Computed values

Zr2PbCaO6 [Amm2, orthorhombic] was studied in DFT-PBEsol, where its V/N equals 13.8 Å^3/atom.
Within optB88-vdW, PbSnSSe [R3m] is found to have a V/N of 28.5 Å^3/atom.
Within DFT (r2SCAN), VTaNbC3 [P3m1] is found to have a V/N of 10.5 Å^3/atom.
Zn4Pt6Co2Si3 [Cmcm, orthorhombic] was studied in DFT-PBE, where its V/N equals 15.0 Å^3/atom.
Within AM05, HgCd2S2Se [P3m1, trigonal] (P = 1 GPa) is found to have a V/N of 25.8 Å^3/atom.
Mn2SSe [P3m1, trigonal] (+1.6% biaxial strain parallel to (10-10)) was studied in DFT-PBEsol (remark: not the ground state), where its V/N equals 23.2 Å^3/atom.
Within DFT-PBE, Ir2RuTiO8 [Cmm2, orthorhombic] (+0.8% uniaxial strain parallel to [010]) is found to have a V/N of 10.9 Å^3/atom.
In5PAs2Sb2 [R3m, rhombohedral] (P = 2 GPa) was studied in DFT-PBE, where its V/N equals 30.3 Å^3/atom.
Within SevenNet-l3i5+D3(BJ) (machine-learned potential), Ga4TeSe2S [P3m1, trigonal] is found to have a V/N of 25.5 Å^3/atom.
AlGa3N4 [P3m1, trigonal] (+1% biaxial strain parallel to (0001)) was studied in DFT (LDA), where its V/N equals 11.1 Å^3/atom.
Within DFT-PBEsol, In3Al2N5 [I-4m2] is found to have a V/N of 13.3 Å^3/atom.
Within PET-OMAD-S+D3(BJ) (machine-learned potential), Zn2Hg3SeTe4 [R3m, rhombohedral] (-1% biaxial strain parallel to (0001)) is found to have a V/N of 29.3 Å^3/atom.